Crystal & Space group & Method & Result \\
\hline
ReMnIr6 & P4/mmm & r2SCAN & calculated energy band gap 0.00 eV \\
RbLi2(NH2)3 & Cmcm & r2SCAN + SOC & valence-band spin splitting 0.00 meV; spin-splitting parameter α of the valence band 0.00 eV Å; spin-orbit-induced spin splitting in the conduction band 0.00 meV; spin-splitting parameter α of the conduction band 0.00 eV Å \\
Ca$_2$Ni$_3$IrAs$_4$ & P$\bar{4}$m2, tetragonal & r2SCAN & As 4p orbital occupancy per atom 3.9; occupied As 4p band center relative to the Fermi level -4.36 eV \\
Cs$_3$Sr$_2$PbBr$_9$ & P$\bar{3}$m1, trigonal & r2SCAN+rVV10 & electron eff. mass (ab plane) 0.50 mₑ; electron effective mass along the c axis 2.3 mₑ \\
LaY2Pd2AgIn3 & Amm2 & r2SCAN & principal EFG component V$_{zz}$ at the La site 2.26 ×10²¹ V/m²; EFG asymmetry parameter η at the La site 0.19; abs(C$_Q$) for La 11.3 MHz; highest zero-field quadrupole resonance frequency of the La nuclei 2.40 MHz; principal EFG component V$_{zz}$ at the Y site 2.99 ×10²¹ V/m²; EFG asymmetry parameter η at the Y site 0.31 \\
Sc$_6$BTe$_5$ & C2/m, monoclinic & r2SCAN & incompressibility 60 GPa \\
Hg3GeSe2F6 & P-3m1 & r2SCAN+rVV10 & E$_{form}$ -1.69 eV atom⁻¹ \\
Na$_5$Gd$_4$Si$_4$O$_{16}$F & I$\bar{4}$, tetragonal & r2SCAN & O 2p orbital occupancy per atom 5.1; O 2p-band center vs. VBM (occupied states) -1.95 eV; F 2p orbital occupancy per atom 5.6; F 2p-band center vs. VBM (occupied states) -3.26 eV \\
Na$_2$PuZr$_2$S$_6$ & C2/m, monoclinic & r2SCAN & atomic volume 23.2 A^3/atom \\
MgCo2Al9 & P6/mmm & r2SCAN & principal EFG component V$_{zz}$ at the Mg site -0.13 ×10²¹ V/m²; EFG asymmetry parameter η at the Mg site 0.00; abs(C$_Q$) for Mg 0.621 MHz; highest zero-field quadrupole resonance frequency of the Mg nuclei 0.186 MHz; principal EFG component V$_{zz}$ at the Co site 0.62 ×10²¹ V/m²; EFG asymmetry parameter η at the Co site 0.00 \\
Sr$_8$Ca$_2$La & C2/m, monoclinic & r2SCAN & DOS(E$_F$) 0.95 per eV per atom \\
CaYAuZn & P4mm & r2SCAN & E$_{form}$ -0.60 eV atom⁻¹ \\